Crystal & Space group & System & Functional & Computed E$_{g}$ [eV] & expt. \\
\hline
SiTe & C2, No. 5 & two-dimensional structure, 1L & HSE06+D3 & 1.1 & bulk SiTe (amorphous): optical gap = 1.24 eV (mobility edge to mobility edge transition, pump-probe reflectivity) \\
Hg$_{3}$SSe$_{2}$ & Cmc2$_{1}$, No. 36 & - & r2SCAN0 & 0.4 & - \\